1. low-density a-InGaZnO4 (ρ = 4.75 g/cm³), O atom (bonded to 1 In, 1 Ga and 1 Zn at 1.87 to 2.14 Å), undefected host, quenched structure no. 3: r2SCAN with semicore states (remark: such values missed their lab check; a learned potential made the glass) quadrupole coupling C_Q of ¹⁷O 4.89 MHz